Relaxed structures from a DFT study of these cases:
- a 2-atom Re cluster on hydroxylated α-Al2O3(0001), with 15.3 bridging OH per nm²
- a single Re adatom on hydroxylated α-Al2O3(0001), with 15.3 bridging OH per nm²
- a 3-atom Re cluster on hydroxylated α-Al2O3(0001), with 15.3 bridging OH per nm²
- a 4-atom Re cluster on hydroxylated α-Al2O3(0001), with 15.3 bridging OH per nm²
- a 5-atom Re cluster on hydroxylated α-Al2O3(0001), with 15.3 bridging OH per nm²
- a 6-atom Re cluster on hydroxylated α-Al2O3(0001), with 15.3 bridging OH per nm²

They can include metastable forms and reference structures, such as a clean host or a free molecule. Learned potentials proposed many of the starting structures, and made any amorphous part.

A slab (Al49H21O84Re2, net moment 2 μB), relaxed in PBEsol with the first 35 atoms held:
156
Lattice="12.5758 0 0 -6.2879 10.891 0 0 0 26" pbc="T T F"
Al 0.001 0 2
Al 8.085 1.556 2
Al 3.594 3.112 2
Al -0.897 4.668 2
Al 7.187 6.224 2
Al 2.696 7.78 2
Al -1.796 9.336 2
O 11.002 0.59 2.137
O 1.299 1.069 2.137
O 3.871 1.453 2.137
O 6.511 2.146 2.137
O 9.383 2.625 2.137
O -0.621 3.009 2.137
O 2.019 3.702 2.137
O 4.892 4.181 2.137
O 7.464 4.565 2.137
O -2.472 5.258 2.137
O 0.401 5.737 2.137
O 2.972 6.121 2.137
O 5.612 6.814 2.137
O -4.091 7.293 2.137
O -1.519 7.677 2.137
O 1.121 8.369 2.137
O 3.994 8.848 2.137
O 6.565 9.233 2.137
O -3.37 9.925 2.137
O -0.498 10.404 2.137
O 2.074 10.788 2.137
Al 5.39 1.038 3.002
Al 0.899 2.594 3.002
Al 8.984 4.149 3.002
Al 4.492 5.705 3.002
Al 0.001 7.261 3.002
Al -4.49 8.817 3.002
Al 3.594 10.373 3.002
Al 2.698 0.516 3.294
Al 10.781 2.076 3.292
Al 6.289 3.631 3.292
Al 1.795 5.188 3.291
Al -2.692 6.743 3.295
Al 5.39 8.298 3.292
Al 0.897 9.854 3.294
O 4.277 0.068 4.294
O 6.789 0.562 4.291
O 9.603 0.937 4.288
O -0.215 1.62 4.29
O 2.296 2.11 4.285
O 5.11 2.488 4.292
O 7.868 3.183 4.292
O 10.381 3.667 4.288
O 0.616 4.043 4.287
O 3.373 4.736 4.286
O 5.889 5.224 4.287
O 8.699 5.598 4.293
O -1.114 6.29 4.288
O 1.399 6.781 4.287
O 4.206 7.156 4.288
O 6.97 7.846 4.293
O -3.091 8.334 4.289
O -0.279 8.713 4.289
O 2.478 9.408 4.286
O 4.992 9.894 4.286
O -4.77 10.264 4.29
Al 8.089 1.561 5.158
Al 3.59 3.11 5.155
Al -0.897 4.669 5.17
Al 7.186 6.222 5.168
Al 2.689 7.787 5.165
Al -1.79 9.332 5.179
Al -6.283 10.888 5.16
Al 5.395 1.036 5.635
Al 0.896 2.587 5.618
Al 8.985 4.154 5.626
Al 4.484 5.712 5.612
Al 0.003 7.263 5.627
Al -4.483 8.807 5.627
Al 3.596 10.376 5.617
O 8.37 0.125 6.473
O 11.184 0.479 6.493
O 1.121 0.952 6.483
O 3.859 1.673 6.485
O 6.711 2.05 6.498
O 9.201 2.526 6.496
O -0.614 3.22 6.479
O 2.197 3.58 6.485
O 4.688 4.074 6.463
O 7.45 4.779 6.499
O -2.278 5.135 6.484
O 0.216 5.628 6.484
O 2.966 6.337 6.484
O 5.796 6.702 6.478
O 8.309 7.172 6.488
O -1.509 7.892 6.487
O 1.311 8.255 6.489
O 3.809 8.741 6.467
O 6.558 9.456 6.479
O -3.175 9.794 6.488
O -0.675 10.302 6.491
Al 2.704 0.485 7.398
Al 10.804 2.088 7.431
Al 6.242 3.642 7.384
Al 1.797 5.192 7.404
Al -2.666 6.728 7.424
Al 5.383 8.305 7.393
Al 0.923 9.871 7.432
Al 8.119 1.549 7.731
Al 3.564 3.107 7.735
Al 6.271 10.886 7.74
Al -0.886 4.646 7.764
Al 7.176 6.264 7.756
Al 2.701 7.766 7.752
Al -1.773 9.34 7.781
H 8.461 3.879 8.549
O 4.059 0.006 8.638
O 6.956 0.495 8.617
O 5.116 2.68 8.584
O -2.036 3.556 8.622
O 3.168 4.644 8.637
O 5.956 5.174 8.62
O 8.708 5.726 8.586
O 1.479 6.721 8.635
O 4.246 7.441 8.644
O 6.769 7.81 8.623
O -2.916 8.202 8.646
H 7.534 8.433 8.645
O 2.305 9.303 8.632
O 5.046 9.839 8.629
O -4.763 10.401 8.58
H 4.828 0.623 8.681
O 9.636 1.238 8.681
O -0.392 1.513 8.658
H 0.479 1.964 8.663
O 2.374 2.026 8.657
O 7.746 3.175 8.662
O 0.668 4.335 8.651
H 4.048 5.079 8.658
O -1.318 6.167 8.664
H -0.457 6.633 8.704
O -0.224 9.012 8.668
H 3.188 9.728 8.663
H 10.033 0.388 8.947
H 4.689 6.607 8.895
H 0.215 8.177 8.921
H 1.091 3.515 8.958
H 7.172 0.158 9.504
H 2.78 1.735 9.493
H 5.306 2.885 9.542
H -1.77 3.221 9.494
H 8.868 5.85 9.534
H 1.767 6.336 9.481
H -2.537 7.915 9.493
H 5.317 9.413 9.461
H -4.569 10.584 9.509
H 6.183 4.882 9.554
Re 7.673 2.906 10.753
Re 6.098 3.782 11.74

A slab (Al49H21O84Re2, net moment 2 μB), relaxed in rev-vdW-DF2 with the first 35 atoms held:
156
Lattice="12.5758 0 0 -6.2879 10.891 0 0 0 26" pbc="T T F"
Al 0.001 0 2
Al 8.085 1.556 2
Al 3.594 3.112 2
Al -0.897 4.668 2
Al 7.187 6.224 2
Al 2.696 7.78 2
Al -1.796 9.336 2
O 11.002 0.59 2.137
O 1.299 1.069 2.137
O 3.871 1.453 2.137
O 6.511 2.146 2.137
O 9.383 2.625 2.137
O -0.621 3.009 2.137
O 2.019 3.702 2.137
O 4.892 4.181 2.137
O 7.464 4.565 2.137
O -2.472 5.258 2.137
O 0.401 5.737 2.137
O 2.972 6.121 2.137
O 5.612 6.814 2.137
O -4.091 7.293 2.137
O -1.519 7.677 2.137
O 1.121 8.369 2.137
O 3.994 8.848 2.137
O 6.565 9.233 2.137
O -3.37 9.925 2.137
O -0.498 10.404 2.137
O 2.074 10.788 2.137
Al 5.39 1.038 3.002
Al 0.899 2.594 3.002
Al 8.984 4.149 3.002
Al 4.492 5.705 3.002
Al 0.001 7.261 3.002
Al -4.49 8.817 3.002
Al 3.594 10.373 3.002
Al 2.697 0.517 3.301
Al 10.781 2.076 3.3
Al 6.289 3.631 3.3
Al 1.795 5.188 3.3
Al -2.692 6.743 3.303
Al 5.39 8.298 3.3
Al 0.897 9.854 3.302
O 4.275 0.066 4.303
O 6.791 0.561 4.3
O 9.602 0.938 4.298
O -0.216 1.619 4.3
O 2.298 2.111 4.295
O 5.109 2.49 4.301
O 7.867 3.181 4.301
O 10.383 3.667 4.298
O 0.616 4.044 4.298
O 3.372 4.735 4.296
O 5.891 5.224 4.297
O 8.698 5.599 4.302
O -1.115 6.289 4.299
O 1.401 6.78 4.298
O 4.206 7.157 4.299
O 6.969 7.845 4.302
O -3.09 8.334 4.299
O -0.281 8.714 4.299
O 2.477 9.405 4.297
O 4.994 9.893 4.296
O -4.771 10.266 4.299
Al 8.088 1.56 5.173
Al 3.591 3.11 5.17
Al -0.897 4.669 5.185
Al 7.186 6.222 5.181
Al 2.689 7.786 5.181
Al -1.791 9.333 5.192
Al -6.283 10.888 5.175
Al 5.394 1.036 5.649
Al 0.896 2.588 5.635
Al 8.985 4.154 5.641
Al 4.485 5.712 5.63
Al 0.001 7.262 5.644
Al -4.484 8.809 5.642
Al 3.596 10.375 5.634
O 8.368 0.122 6.493
O 11.184 0.48 6.513
O 1.123 0.955 6.503
O 3.861 1.672 6.505
O 6.708 2.05 6.517
O 9.2 2.526 6.517
O -0.616 3.22 6.5
O 2.196 3.582 6.506
O 4.693 4.076 6.484
O 7.453 4.777 6.519
O -2.281 5.139 6.503
O 0.216 5.629 6.508
O 2.967 6.336 6.507
O 5.795 6.704 6.501
O 8.309 7.175 6.505
O -1.512 7.891 6.509
O 1.309 8.256 6.51
O 3.811 8.742 6.493
O 6.559 9.455 6.501
O -3.178 9.798 6.507
O -0.676 10.301 6.509
Al 2.706 0.489 7.426
Al 6.248 3.64 7.41
Al 1.797 5.191 7.431
Al -2.671 6.73 7.448
Al 5.386 8.306 7.425
Al 10.801 2.087 7.454
Al 0.917 9.869 7.454
Al 12.562 -0.001 7.767
Al 8.114 1.546 7.758
Al 3.565 3.107 7.761
Al -0.892 4.651 7.79
Al 7.178 6.261 7.779
Al 2.698 7.769 7.779
Al -1.78 9.34 7.807
O 6.948 0.495 8.642
O 5.12 2.677 8.611
O -2.045 3.561 8.646
H 8.478 3.836 8.593
O 5.969 5.167 8.648
O 8.707 5.734 8.616
O -4.761 10.408 8.614
O 4.063 0.003 8.668
H 4.834 0.612 8.726
O 9.631 1.238 8.707
O -0.393 1.519 8.684
H 0.461 1.99 8.695
O 2.389 2.025 8.691
O 7.745 3.16 8.703
O 0.659 4.337 8.679
O 3.172 4.643 8.668
H 4.037 5.095 8.688
O -1.323 6.17 8.693
H -0.473 6.645 8.749
O 1.491 6.718 8.669
O 4.24 7.448 8.677
O 6.772 7.801 8.658
O -2.928 8.209 8.672
H 7.537 8.418 8.697
O -0.234 9.015 8.698
O 2.295 9.304 8.663
H 3.163 9.746 8.716
O 5.061 9.84 8.662
H 10.024 0.406 9.017
H 4.665 6.636 8.997
H 0.193 8.2 9.006
H 1.068 3.549 9.066
H 7.149 0.169 9.536
H 2.786 1.742 9.534
H -1.801 3.25 9.533
H 1.777 6.353 9.524
H -2.581 7.945 9.54
H 5.331 9.441 9.507
H -4.58 10.594 9.545
H 5.279 2.877 9.567
H 6.204 4.895 9.576
H 8.865 5.868 9.564
Re 7.694 2.897 10.835
Re 6.126 3.767 11.858

A slab (Al49H21O84Re2, net moment 2 μB), relaxed in PBEsol with the first 35 atoms held:
156
Lattice="12.5758 0 0 -6.2879 10.891 0 0 0 26" pbc="T T F"
Al 0.001 0 2
Al 8.085 1.556 2
Al 3.594 3.112 2
Al -0.897 4.668 2
Al 7.187 6.224 2
Al 2.696 7.78 2
Al -1.796 9.336 2
O 11.002 0.59 2.137
O 1.299 1.069 2.137
O 3.871 1.453 2.137
O 6.511 2.146 2.137
O 9.383 2.625 2.137
O -0.621 3.009 2.137
O 2.019 3.702 2.137
O 4.892 4.181 2.137
O 7.464 4.565 2.137
O -2.472 5.258 2.137
O 0.401 5.737 2.137
O 2.972 6.121 2.137
O 5.612 6.814 2.137
O -4.091 7.293 2.137
O -1.519 7.677 2.137
O 1.121 8.369 2.137
O 3.994 8.848 2.137
O 6.565 9.233 2.137
O -3.37 9.925 2.137
O -0.498 10.404 2.137
O 2.074 10.788 2.137
Al 5.39 1.038 3.002
Al 0.899 2.594 3.002
Al 8.984 4.149 3.002
Al 4.492 5.705 3.002
Al 0.001 7.261 3.002
Al -4.49 8.817 3.002
Al 3.594 10.373 3.002
Al 2.695 0.518 3.294
Al 10.783 2.075 3.291
Al 6.287 3.633 3.291
Al 1.796 5.187 3.292
Al -2.694 6.743 3.294
Al 5.391 8.298 3.293
Al 0.898 9.852 3.293
O 4.277 0.068 4.294
O 6.787 0.56 4.291
O 9.602 0.932 4.287
O -0.217 1.622 4.291
O 2.297 2.112 4.286
O 5.112 2.488 4.293
O 7.866 3.178 4.288
O 10.379 3.667 4.287
O 0.616 4.044 4.287
O 3.374 4.736 4.287
O 5.888 5.225 4.286
O 8.701 5.598 4.288
O -1.115 6.292 4.289
O 1.396 6.782 4.287
O 4.209 7.157 4.287
O 6.97 7.846 4.291
O -3.093 8.335 4.29
O -0.281 8.715 4.291
O 2.478 9.404 4.29
O 4.992 9.893 4.288
O -4.77 10.267 4.287
Al 8.09 1.557 5.145
Al 3.59 3.111 5.161
Al -0.897 4.668 5.165
Al 7.186 6.222 5.168
Al 2.693 7.778 5.165
Al -1.796 9.333 5.171
Al -6.281 10.888 5.167
Al 5.386 1.039 5.628
Al 0.893 2.592 5.626
Al 8.985 4.154 5.62
Al 4.485 5.715 5.619
Al -0.006 7.26 5.626
Al -4.491 8.812 5.63
Al 3.6 10.367 5.621
O 8.355 0.114 6.473
O 11.185 0.479 6.487
O 1.115 0.962 6.484
O 3.871 1.678 6.487
O 6.697 2.038 6.513
O 9.197 2.514 6.483
O -0.625 3.235 6.482
O 2.202 3.587 6.484
O 4.693 4.077 6.47
O 7.456 4.772 6.475
O -2.284 5.151 6.477
O 0.217 5.63 6.482
O 2.967 6.346 6.478
O 5.799 6.7 6.48
O 8.299 7.176 6.489
O -1.519 7.904 6.489
O 1.304 8.256 6.488
O 3.807 8.741 6.484
O 6.564 9.456 6.48
O -3.183 9.813 6.49
O -0.68 10.306 6.496
Al 2.695 0.515 7.418
Al 10.798 2.074 7.424
Al 6.254 3.653 7.379
Al 1.798 5.184 7.411
Al -2.692 6.738 7.43
Al 5.395 8.295 7.411
Al 0.895 9.842 7.407
Al 8.096 1.536 7.703
Al 3.563 3.128 7.748
Al -0.916 4.692 7.749
Al 12.554 0.021 7.754
Al 7.165 6.241 7.763
Al 2.674 7.797 7.753
Al -1.823 9.352 7.763
O 9.619 1.085 8.594
O 2.446 1.995 8.649
O 5.127 2.668 8.619
O 10.491 3.569 8.607
H 8.532 3.771 8.58
O 0.624 4.192 8.591
O 3.177 4.661 8.649
O 6.033 5.097 8.617
O 8.712 5.732 8.575
O 1.541 6.663 8.643
O 4.218 7.306 8.592
O -2.959 8.217 8.638
O -0.267 8.888 8.605
O 5.129 9.775 8.637
O -4.767 10.421 8.599
O 6.981 0.474 8.705
H 4.826 0.621 8.705
O -0.416 1.553 8.654
H 0.34 2.186 8.682
O 7.762 3.126 8.651
H 3.944 5.285 8.658
O -1.311 6.215 8.659
H -0.543 6.835 8.681
O 6.763 7.773 8.656
H 7.536 8.387 8.68
O 2.28 9.338 8.651
H 3.065 9.939 8.662
O -2.219 10.883 8.667
H 7.498 0.063 9.425
H 9.731 1.361 9.52
H 2.876 1.691 9.466
H 5.191 3.06 9.524
H -1.827 3.344 9.516
H 0.79 4.454 9.507
H 6.344 4.843 9.524
H 8.824 5.76 9.545
H 1.968 6.35 9.458
H 4.406 7.554 9.507
H -2.604 7.891 9.48
H -0.113 9.167 9.519
H 5.547 9.467 9.458
H -4.6 10.703 9.509
Re 7.331 2.858 10.678
Re 7.905 4.401 11.919

A slab (Al49H21O84Re2, net moment 2 μB), relaxed in rev-vdW-DF2 with the first 35 atoms held:
156
Lattice="12.5758 0 0 -6.2879 10.891 0 0 0 26" pbc="T T F"
Al 0.001 0 2
Al 8.085 1.556 2
Al 3.594 3.112 2
Al -0.897 4.668 2
Al 7.187 6.224 2
Al 2.696 7.78 2
Al -1.796 9.336 2
O 11.002 0.59 2.137
O 1.299 1.069 2.137
O 3.871 1.453 2.137
O 6.511 2.146 2.137
O 9.383 2.625 2.137
O -0.621 3.009 2.137
O 2.019 3.702 2.137
O 4.892 4.181 2.137
O 7.464 4.565 2.137
O -2.472 5.258 2.137
O 0.401 5.737 2.137
O 2.972 6.121 2.137
O 5.612 6.814 2.137
O -4.091 7.293 2.137
O -1.519 7.677 2.137
O 1.121 8.369 2.137
O 3.994 8.848 2.137
O 6.565 9.233 2.137
O -3.37 9.925 2.137
O -0.498 10.404 2.137
O 2.074 10.788 2.137
Al 5.39 1.038 3.002
Al 0.899 2.594 3.002
Al 8.984 4.149 3.002
Al 4.492 5.705 3.002
Al 0.001 7.261 3.002
Al -4.49 8.817 3.002
Al 3.594 10.373 3.002
Al 2.695 0.518 3.302
Al 10.782 2.075 3.3
Al 6.288 3.633 3.299
Al 1.796 5.187 3.3
Al -2.694 6.743 3.302
Al 5.391 8.299 3.301
Al 0.898 9.852 3.301
O 4.276 0.067 4.303
O 6.788 0.56 4.302
O 9.601 0.934 4.297
O -0.217 1.621 4.3
O 2.298 2.112 4.296
O 5.111 2.49 4.303
O 7.865 3.176 4.3
O 10.38 3.666 4.298
O 0.616 4.045 4.297
O 3.373 4.735 4.296
O 5.89 5.225 4.295
O 8.7 5.599 4.298
O -1.116 6.29 4.299
O 1.398 6.782 4.296
O 4.208 7.158 4.297
O 6.969 7.845 4.299
O -3.092 8.335 4.3
O -0.282 8.716 4.301
O 2.477 9.403 4.3
O 4.993 9.892 4.298
O -4.771 10.268 4.298
Al 8.09 1.556 5.162
Al 3.59 3.112 5.175
Al -0.896 4.667 5.18
Al 7.186 6.223 5.181
Al 2.693 7.778 5.18
Al -1.796 9.333 5.185
Al -6.282 10.888 5.182
Al 5.386 1.038 5.645
Al 0.894 2.591 5.642
Al 8.985 4.153 5.637
Al 4.485 5.715 5.635
Al -0.005 7.26 5.643
Al -4.491 8.813 5.645
Al 3.599 10.368 5.638
O 8.355 0.114 6.495
O 11.186 0.48 6.506
O 1.117 0.962 6.505
O 3.87 1.676 6.508
O 6.696 2.041 6.534
O 9.196 2.517 6.508
O -0.625 3.231 6.503
O 2.2 3.589 6.503
O 4.695 4.078 6.49
O 7.457 4.77 6.499
O -2.284 5.151 6.497
O 0.218 5.63 6.503
O 2.967 6.343 6.5
O 5.798 6.701 6.5
O 8.3 7.178 6.506
O -1.52 7.901 6.508
O 1.303 8.258 6.507
O 3.809 8.741 6.505
O 6.564 9.454 6.502
O -3.184 9.814 6.51
O -0.679 10.305 6.514
Al 2.697 0.515 7.445
Al 10.797 2.073 7.449
Al 6.253 3.652 7.407
Al 1.798 5.184 7.439
Al 5.396 8.294 7.439
Al 0.896 9.843 7.435
Al -2.691 6.738 7.451
Al 8.091 1.539 7.735
Al 12.556 0.02 7.781
Al 3.563 3.127 7.772
Al -0.916 4.69 7.776
Al 7.168 6.243 7.785
Al 2.675 7.797 7.779
Al -1.822 9.352 7.789
O 9.618 1.084 8.621
O 5.124 2.669 8.645
O 10.493 3.569 8.637
H 8.526 3.76 8.623
O 0.623 4.194 8.623
O 6.031 5.104 8.643
O 8.713 5.736 8.602
O 4.218 7.306 8.623
O -0.269 8.884 8.634
O -4.766 10.421 8.629
O 6.965 0.472 8.717
H 4.829 0.614 8.746
O -0.416 1.548 8.687
O 2.439 2 8.674
H 0.339 2.177 8.726
O 7.758 3.12 8.704
O 3.178 4.658 8.68
H 3.939 5.282 8.703
O -1.312 6.212 8.688
O 1.535 6.669 8.669
H -0.547 6.83 8.722
O 6.766 7.768 8.687
O -2.962 8.22 8.665
H 7.533 8.383 8.723
O 2.28 9.333 8.682
O 5.125 9.78 8.665
H 3.057 9.938 8.706
O -2.216 10.881 8.696
H 7.43 0.095 9.487
H 2.828 1.725 9.52
H 0.785 4.434 9.546
H 1.92 6.385 9.514
H 4.401 7.535 9.545
H -2.63 7.921 9.526
H 5.503 9.501 9.514
H -4.6 10.675 9.547
H 9.755 1.324 9.552
H 5.176 3.035 9.555
H -1.841 3.358 9.553
H 6.322 4.874 9.556
H 8.843 5.8 9.566
H -0.113 9.134 9.555
Re 7.393 2.888 10.787
Re 8.031 4.429 12.011

A slab (Al49H21O84Re3, net moment 1 μB), relaxed in r2SCAN+rVV10 with the first 35 atoms held:
157
Lattice="12.5758 0 0 -6.2879 10.891 0 0 0 26" pbc="T T F"
Al 0.001 0 2
Al 8.085 1.556 2
Al 3.594 3.112 2
Al -0.897 4.668 2
Al 7.187 6.224 2
Al 2.696 7.78 2
Al -1.796 9.336 2
O 11.002 0.59 2.137
O 1.299 1.069 2.137
O 3.871 1.453 2.137
O 6.511 2.146 2.137
O 9.383 2.625 2.137
O -0.621 3.009 2.137
O 2.019 3.702 2.137
O 4.892 4.181 2.137
O 7.464 4.565 2.137
O -2.472 5.258 2.137
O 0.401 5.737 2.137
O 2.972 6.121 2.137
O 5.612 6.814 2.137
O -4.091 7.293 2.137
O -1.519 7.677 2.137
O 1.121 8.369 2.137
O 3.994 8.848 2.137
O 6.565 9.233 2.137
O -3.37 9.925 2.137
O -0.498 10.404 2.137
O 2.074 10.788 2.137
Al 5.39 1.038 3.002
Al 0.899 2.594 3.002
Al 8.984 4.149 3.002
Al 4.492 5.705 3.002
Al 0.001 7.261 3.002
Al -4.49 8.817 3.002
Al 3.594 10.373 3.002
Al 2.694 0.522 3.278
Al 10.778 2.075 3.281
Al 6.289 3.631 3.283
Al 1.798 5.187 3.282
Al -2.695 6.74 3.281
Al 5.389 8.297 3.283
Al 0.902 9.854 3.28
O 4.271 0.064 4.277
O 6.788 0.559 4.278
O 9.597 0.93 4.279
O -0.216 1.622 4.277
O 2.297 2.115 4.277
O 5.106 2.488 4.276
O 7.87 3.176 4.281
O 10.381 3.672 4.276
O 0.613 4.045 4.278
O 3.379 4.733 4.279
O 5.892 5.227 4.279
O 8.698 5.603 4.28
O -1.114 6.289 4.28
O 1.399 6.783 4.278
O 4.209 7.156 4.279
O 6.972 7.846 4.286
O -3.094 8.343 4.279
O -0.283 8.711 4.274
O 2.481 9.399 4.281
O 4.995 9.892 4.278
O -4.775 10.268 4.282
Al 12.571 0.001 5.141
Al -1.791 9.336 5.123
Al 8.088 1.554 5.158
Al 3.596 3.115 5.154
Al -0.9 4.666 5.154
Al 7.186 6.22 5.158
Al 2.7 7.776 5.157
Al 5.399 1.042 5.606
Al 0.893 2.607 5.608
Al 8.977 4.144 5.614
Al 4.491 5.704 5.618
Al 0.007 7.256 5.61
Al -4.497 8.815 5.613
Al 3.585 10.369 5.616
O 3.875 1.673 6.449
O -1.535 7.893 6.447
O 8.357 0.119 6.468
O 11.187 0.473 6.461
O 1.104 0.962 6.455
O 6.699 2.033 6.465
O 9.199 2.515 6.466
O -0.625 3.233 6.463
O 2.208 3.591 6.461
O 4.71 4.071 6.47
O 7.465 4.79 6.47
O -2.292 5.142 6.465
O 0.212 5.628 6.465
O 2.97 6.345 6.463
O 5.799 6.701 6.472
O 8.301 7.193 6.474
O 1.303 8.259 6.466
O 3.813 8.742 6.468
O 6.576 9.457 6.486
O -3.202 9.818 6.495
O -0.686 10.293 6.453
Al 2.68 0.567 7.329
Al 10.779 2.073 7.393
Al 6.294 3.621 7.406
Al 1.8 5.185 7.396
Al -2.702 6.725 7.375
Al 5.389 8.289 7.408
Al 0.912 9.851 7.415
Al 12.544 0.007 7.703
Al 8.064 1.568 7.735
Al 3.582 3.144 7.737
Al -0.919 4.69 7.729
Al 7.16 6.232 7.734
Al 2.672 7.799 7.73
Al -1.771 9.317 7.655
O 6.909 0.449 8.592
O 9.611 1.095 8.563
O -0.408 1.536 8.607
O 2.457 2.002 8.571
H 0.324 2.177 8.622
O 5.115 2.633 8.56
O 7.667 3.092 8.626
O -2.047 3.557 8.602
O 0.62 4.211 8.562
O 3.165 4.66 8.625
O 6.033 5.1 8.603
O 8.713 5.803 8.577
O -1.328 6.23 8.605
O 1.531 6.671 8.59
H -0.563 6.831 8.642
O 4.21 7.322 8.572
O 6.747 7.744 8.64
O -0.274 8.887 8.558
O 2.278 9.322 8.621
O 5.159 9.779 8.616
O -2.203 10.867 8.581
H 4.826 0.612 8.693
H 8.423 3.701 8.663
H 3.91 5.283 8.666
O -2.912 8.28 8.668
H 7.501 8.337 8.746
H 3.024 9.942 8.662
O -4.758 10.527 8.697
H 1.359 0.253 9.448
H -2.453 7.887 9.427
H 7.149 0.2 9.489
H 9.777 1.292 9.484
H 2.704 1.742 9.483
H 5.26 2.765 9.498
H -1.707 3.297 9.462
H 0.814 4.393 9.481
H 6.355 4.835 9.468
H 8.866 6.039 9.493
H 1.845 6.429 9.464
H 4.377 7.553 9.486
H -0.23 9.097 9.502
H 5.519 9.53 9.47
Re -3.118 10.176 10.358
Re 3.657 0.381 12.226
Re -1.647 9.333 12.173

A slab (Al49H21O84Re3, net moment 1 μB), relaxed in r2SCAN+rVV10 with the first 35 atoms held:
157
Lattice="12.5758 0 0 -6.2879 10.891 0 0 0 26" pbc="T T F"
Al 0.001 0 2
Al 8.085 1.556 2
Al 3.594 3.112 2
Al -0.897 4.668 2
Al 7.187 6.224 2
Al 2.696 7.78 2
Al -1.796 9.336 2
O 11.002 0.59 2.137
O 1.299 1.069 2.137
O 3.871 1.453 2.137
O 6.511 2.146 2.137
O 9.383 2.625 2.137
O -0.621 3.009 2.137
O 2.019 3.702 2.137
O 4.892 4.181 2.137
O 7.464 4.565 2.137
O -2.472 5.258 2.137
O 0.401 5.737 2.137
O 2.972 6.121 2.137
O 5.612 6.814 2.137
O -4.091 7.293 2.137
O -1.519 7.677 2.137
O 1.121 8.369 2.137
O 3.994 8.848 2.137
O 6.565 9.233 2.137
O -3.37 9.925 2.137
O -0.498 10.404 2.137
O 2.074 10.788 2.137
Al 5.39 1.038 3.002
Al 0.899 2.594 3.002
Al 8.984 4.149 3.002
Al 4.492 5.705 3.002
Al 0.001 7.261 3.002
Al -4.49 8.817 3.002
Al 3.594 10.373 3.002
Al 2.694 0.518 3.283
Al 10.783 2.075 3.281
Al 6.287 3.635 3.279
Al 1.796 5.186 3.281
Al -2.695 6.742 3.283
Al 5.393 8.298 3.283
Al 0.898 9.852 3.28
O 4.279 0.066 4.285
O 6.79 0.564 4.279
O 9.595 0.928 4.278
O -0.216 1.62 4.28
O 2.299 2.114 4.275
O 5.109 2.489 4.283
O 7.863 3.178 4.277
O 10.381 3.671 4.277
O 0.612 4.044 4.277
O 3.376 4.735 4.276
O 5.891 5.228 4.277
O 8.698 5.6 4.279
O -1.114 6.289 4.281
O 1.398 6.782 4.275
O 4.208 7.157 4.278
O 6.973 7.845 4.281
O -3.09 8.337 4.281
O -0.284 8.716 4.283
O 2.477 9.401 4.285
O 4.993 9.894 4.278
O -4.772 10.267 4.279
Al 8.087 1.564 5.125
Al 3.588 3.114 5.146
Al -0.897 4.664 5.159
Al 7.188 6.225 5.159
Al 2.696 7.772 5.151
Al -1.798 9.332 5.157
Al -6.281 10.889 5.157
Al 5.383 1.045 5.614
Al 0.892 2.593 5.616
Al 8.989 4.156 5.612
Al 4.49 5.715 5.611
Al -0.011 7.248 5.609
Al -4.49 8.815 5.622
Al 3.605 10.368 5.61
O 9.202 2.508 6.443
O 8.339 0.108 6.465
O 11.187 0.478 6.465
O 1.119 0.962 6.462
O 3.873 1.68 6.473
O 6.689 2.03 6.501
O -0.625 3.234 6.465
O 2.201 3.592 6.46
O 4.699 4.075 6.451
O 7.463 4.778 6.461
O -2.284 5.153 6.463
O 0.217 5.629 6.466
O 2.97 6.345 6.463
O 5.802 6.703 6.462
O 8.307 7.182 6.474
O -1.51 7.91 6.476
O 1.304 8.242 6.457
O 3.806 8.74 6.467
O 6.564 9.456 6.462
O -3.178 9.817 6.471
O -0.671 10.318 6.478
Al 0.898 9.806 7.326
Al 2.692 0.519 7.403
Al 10.806 2.075 7.419
Al 6.263 3.66 7.36
Al 1.797 5.189 7.396
Al -2.686 6.742 7.414
Al 5.4 8.297 7.4
Al 12.557 0.02 7.732
Al 8.126 1.543 7.658
Al 3.56 3.129 7.712
Al -0.918 4.686 7.737
Al 7.172 6.245 7.744
Al 2.684 7.8 7.732
Al -1.819 9.364 7.741
O 9.634 1.106 8.549
O -0.404 1.545 8.619
O 2.446 2.007 8.609
O 5.111 2.699 8.622
O 7.709 3.093 8.583
O 10.499 3.569 8.574
O 0.628 4.218 8.563
O 3.176 4.655 8.614
O 6.044 5.106 8.579
H 3.925 5.276 8.637
O 8.712 5.754 8.569
O -1.311 6.21 8.63
O 1.541 6.686 8.604
O 4.216 7.329 8.569
O 6.76 7.767 8.627
O -2.935 8.226 8.611
O -0.251 8.972 8.576
O 2.263 9.364 8.591
O 5.124 9.785 8.589
H 3.045 9.947 8.607
O -4.768 10.432 8.568
O -2.234 10.879 8.636
H 4.778 0.621 8.741
H 0.347 2.16 8.66
H 8.44 3.746 8.667
H -0.545 6.805 8.669
H 7.506 8.387 8.672
O 7.048 0.605 8.85
H 7.595 0.029 9.409
H 9.644 1.357 9.487
H 2.795 1.76 9.47
H 5.079 3.173 9.477
H -1.936 3.365 9.503
H 0.796 4.389 9.489
H 6.255 4.888 9.511
H 8.851 5.866 9.512
H 1.873 6.419 9.465
H 4.43 7.475 9.491
H -2.623 7.956 9.478
H -0.096 9.223 9.488
H 5.424 9.546 9.469
H -4.594 10.65 9.484
Re 7.06 2.293 10.429
Re 8.227 2.959 12.191
Re 6.275 3.91 12.156
